* surface reaction HI(ads) + Cl(ads) → HCl(ads) + I(ads) on Ru(0001) bearing 7.9 preadsorbed Cl per nm², 1.02 nm² cell: RPBE//rev-vdW-DF2 (remark: an adsorbed state may be short-lived; the barrier may be too high, as the path starts above the reactants' lowest state) energy barrier measured from the isolated adsorbed reactants 1.73 eV
* lone copper adatom on Cu(111): transition-state theory on PBEsol with r2SCAN+rVV10's prefactor (remark: the same calculation in r2SCAN+rVV10 missed its lab check on barriers; only a scale, as the barrier is under 3 kT) site-to-site jump frequency per path along the easiest direction at 25 °C 2e+11 s⁻¹, site-to-site jump frequency per path along the easiest direction at 100 °C 3.2e+11 s⁻¹, site-to-site jump frequency per path along the easiest direction at 250 °C 5.4e+11 s⁻¹, site-to-site jump frequency per path along the easiest direction at 400 °C 7.2e+11 s⁻¹
* H adsorbed on clean Si(100)-p(2×2) with tilted dimers, 3.4 atoms/nm², 1.18 nm² cell: r2SCAN+rVV10 (remark: this method missed its lab check on level shifts) energy of the slab's highest occupied electronic state, with the vacuum level at zero -5.16 eV, slab E$_{C}$ relative to the vacuum level -4.43 eV
* the gas-phase dissociative ionization e⁻ + HfCl3(NEt2) → HfCl3 + NEt2⁺ (rearranged) + 2 e⁻: PBE0-D3(BJ)//ωB97X-D3(BJ) (remark: not checked against measurements) 0 K thermochemical limit for the reaction 9.28 eV
* a-InGaZnO$_{4}$ model prepared by cooling at 270 K/ps, In atom (bonded to 5 O at 2.08 to 2.29 Å), defect-free, quenched sample 8: r2SCAN (remark: such values missed their lab check, which had only other elements; a learned potential made the glass) ¹¹⁵In C_Q 77 MHz, electric field gradient asymmetry parameter 0.34
* amorphous SiO2 with 4.1 OH per nm², reaction O-[C3H9Si]* + HfCp2Me2 → O-Hf(C5H5)2Me* + [C3H9Si]Me (HfCp2Me2 = bis(cyclopentadienyl)dimethylhafnium) at a full inhibitor layer of (dimethylamino)trimethylsilane (bound by SiMe3(NMe2) + H* → SiC3H9* + C2H7N; 2.8 per nm²), less one molecule per cell,, 1.45 nm² cell, gas at 10 Pa: transition-state theory on optB88-vdW//r2SCAN+rVV10 (remark: not checked against measurements; an unconfirmed saddle; one patch of a glass that a learned potential made; the slab has a lower form; with estimated vibrations) log10(k/s⁻¹) from the adsorbed state at 250 °C -8.6
* AlHBr$_{2}$/γ-TiAl(110) (Al-terminated): RPBE//rev-vdW-DF2 (remark: the same calculation in rev-vdW-DF2 missed its lab check on binding energies) harmonic ΔG$_{ads}$ at 200 °C, 10 Pa -0.11 eV, harmonic ΔG$_{ads}$ at 300 °C, 10 Pa 0.16 eV, harmonic ΔG$_{ads}$ at 400 °C, 10 Pa 0.42 eV
* the aqueous equilibrium [VO2F2]⁻ + HF + H2O ⇌ [VOF3(OH)(H2O)]⁻: ωB97M-V/SMD//B3LYP-D4 with 12 explicit outer waters plus a DLPNO-CCSD(T) correction found without them (remark: not checked against measurements, and ωB97M-V/SMD's mean absolute error on binding constants is 1.8 log units; a large T1 diagnostic) common logarithm of the reaction equilibrium constant at 25 °C -2.3